Simulation summary

We ran PET-OMat-S (machine-learned potential) on TaPt6Sn (space group P4/mmm) (-1.5% biaxial strain in the (001) plane) and found that its energy relative to the unstrained cell is 6.713 meV/atom and its mean in-plane stress, positive in tension is -4.515 GPa. We ran PET-OMAD-S (machine-learned potential) on orthorhombic Sn₃Si₆C (space group Imm2, orthorhombic) (ε_biax = +0.5% in the (001) plane) and found that its energy relative to the unstrained cell is 0.412 meV/atom and its mean in-plane stress, positive in tension is 0.596 GPa. We ran PET-OMAD-S (machine-learned potential) on Au6In5Bi (space group R32) (+1.5% uniaxial strain along [1-100]) and found that its energy relative to the unstrained cell is 0.378 meV/atom and its uniaxial stress, positive in tension is 0.371 GPa. When tetragonal Sc₅RhPd₄ (space group P4/mmm, tetragonal) (ε_biax = -1% in the (100) plane) is calculated with r2SCAN (remark: doubtful), the energy relative to the unstrained cell is 2.298 meV/atom. When anatase TiO₂ (-3% (001) biaxial strain, out-of-plane dimension fixed) is calculated with Buckingham (force field), the energy relative to the unstrained cell is 38.23 meV/atom and the mean in-plane stress, positive in tension is -19.74 GPa. We ran TM on tetragonal MgF₂ (ε_biax = +2% in the (110) plane) and found that its energy relative to the unstrained cell is 5.632 meV/atom and its mean in-plane stress, positive in tension is 4.918 GPa. When trigonal Sn₆GeSi₅ (space group P3m1, trigonal) (ε_biax = -0.75% in the (112̄0) plane) is calculated with PBEsol, the energy relative to the unstrained cell is 0.769 meV/atom and the mean in-plane stress, positive in tension is -0.739 GPa. We ran MACE-MPA-0 (machine-learned potential) on orthorhombic NiPdZn₁₀ (space group Imm2, orthorhombic) (under uniaxial strain of +1.5% in the [010] direction) and found that its energy relative to the unstrained cell is 0.938 meV/atom and its uniaxial stress, positive in tension is 1.402 GPa. We ran PET-OMAD-S (machine-learned potential) on Nb5WC3N3 (space group P3m1) (-1.5% biaxial strain in the (10-10) plane) and found that its energy relative to the unstrained cell is 9.687 meV/atom and its mean in-plane stress, positive in tension is -9.943 GPa. We ran MACE-MPA-0 (machine-learned potential) on orthorhombic InAl₃P₃Sb (space group Pmm2, orthorhombic) (under uniaxial strain of +1% in the [001] direction) and found that its energy relative to the unstrained cell is 0.435 meV/atom and its uniaxial stress, positive in tension is 0.597 GPa. When Tl2Te (space group P-3m1) (+4.5% biaxial strain in the (0001) plane, other dimensions held) is calculated with PBEsol (remark: doubtful: two programs disagree under PBEsol), the energy relative to the unstrained cell is 23.02 meV/atom. When GeS2 (space group P42/nmc) (+3% uniaxial strain along [001]) is calculated with rVV10, the energy relative to the unstrained cell is 1.412 meV/atom and the uniaxial stress, positive in tension is 0.746 GPa.